Simulation summary

With r2SCAN with HSE06 band edges, we obtain for C at the O position in Mg₃Nb₆O₁₁ [#164] (Wyckoff position 3f (0.5, 0, 0.5)) (remark: further charges may be stable) an unpaired electron count at charge 0 of 0.00, an unpaired electron count at charge -1 of 1 and an unpaired electron count at charge -2 of 0.00. With r2SCAN with HSE06 band edges, we obtain for Mo at the vanadium position in Zn₄V₂O₉ [#4] (Wyckoff position 2a (0.04, 0.7, 0.56)) (remark: further charges may be stable) an unpaired electron count at charge +1 of 0.00 and an unpaired electron count at charge 0 of 1. With r2SCAN with HSE06 band edges, we obtain for Ti vacancy in Ba2TiO4 [P21/c] (remark: further charges may be stable) an unpaired electron count at charge -4 of 0.00. With r2SCAN with HSE06 band edges, we obtain for an O vacancy in Sr₃ZnPdO₆ [#167] an unpaired electron count at charge +2 of 0.00, an unpaired electron count at charge +1 of 1, an unpaired electron count at charge 0 of 0.00 and an unpaired electron count at charge -1 of 1. With r2SCAN with HSE06 band edges, we obtain for N at the O position in MgSb₂O₄ [#135] (8g (0.18, 0.68, 0.25)) an unpaired electron count at charge +2 of 1, an unpaired electron count at charge +1 of 0.00, an unpaired electron count at charge 0 of 1 and an unpaired electron count at charge -1 of 0.00. Calculations on Cu at the Zr position in monoclinic zirconium dioxide [#14] with r2SCAN with HSE06 band edges yield an unpaired electron count at charge +3 of 0.00, an unpaired electron count at charge +2 of 1, an unpaired electron count at charge +1 of 0.00, an unpaired electron count at charge -2 of 1 and an unpaired electron count at charge -3 of 0.00. With r2SCAN with HSE06 band edges, we obtain for Cr on Ca's site in Ca4SiN4 [P21/c] (site 4e at 0.05 0.08 0.38) (remark: further charges may be stable) an unpaired electron count at charge +4 of 0.00, an unpaired electron count at charge +3 of 1, an unpaired electron count at charge +2 of 2, an unpaired electron count at charge +1 of 3 and an unpaired electron count at charge 0 of 4. Calculations on Mn at the Mg position in MgGa₄O₇ [#15] with r2SCAN with HSE06 band edges yield an unpaired electron count at charge +2 of 3, an unpaired electron count at charge +1 of 4 and an unpaired electron count at charge 0 of 5. With r2SCAN with HSE06 band edges, we obtain for an O vacancy in Mg₂Mo₃O₈ [#186] (crystallographic site 6c, frac. coords. [0.49, 0.51, 0.58]) an unpaired electron count at charge +2 of 0.00, an unpaired electron count at charge +1 of 1, an unpaired electron count at charge 0 of 0.00 and an unpaired electron count at charge -1 of 1. With r2SCAN+rVV10 with HSE06 band edges, we obtain for antisite Cd on the Te sublattice in Cd₃BeTe₄ [#215] an unpaired electron count at charge +2 of 0.00, an unpaired electron count at charge +1 of 1, an unpaired electron count at charge 0 of 0.00, an unpaired electron count at charge -1 of 1 and an unpaired electron count at charge -2 of 0.00. With r2SCAN with HSE06 band edges, we obtain for Al on Ta's site in B-Ta2O5 [C2/c] (remark: further charges may be stable) an unpaired electron count at charge 0 of 0.00, an unpaired electron count at charge -1 of 1 and an unpaired electron count at charge -2 of 0.00. Calculations on Co at the Cu position in delafossite LaCuO₂ with r2SCAN with HSE06 band edges yield an unpaired electron count at charge +1 of 3, an unpaired electron count at charge 0 of 2 and an unpaired electron count at charge -2 of 2. Calculations on N at the O position in double perovskite barium indium tantalate with r2SCAN with HSE06 band edges yield an unpaired electron count at charge +3 of 2, an unpaired electron count at charge +2 of 1, an unpaired electron count at charge +1 of 2, an unpaired electron count at charge 0 of 1 and an unpaired electron count at charge -1 of 0.00. Calculations on As at the Si position in magnesium silicon phosphide [#33] with r2SCAN with HSE06 band edges yield an unpaired electron count at charge +1 of 0.00, an unpaired electron count at charge 0 of 1 and an unpaired electron count at charge -1 of 0.00. With r2SCAN with HSE06 band edges, we obtain for antisite S on the Zn sublattice in Zn₄BeS₅ [#119] (Wyckoff position 4e at (0, 0, 0.41)) an unpaired electron count at charge +2 of 0.00, an unpaired electron count at charge +1 of 1, an unpaired electron count at charge 0 of 0.00, an unpaired electron count at charge -1 of 1 and an unpaired electron count at charge -2 of 0.00. Calculations on interstitial F in RbHfF5 [Cmce] with r2SCAN with HSE06 band edges yield an unpaired electron count at charge +1 of 0.00, an unpaired electron count at charge 0 of 1 and an unpaired electron count at charge -1 of 0.00.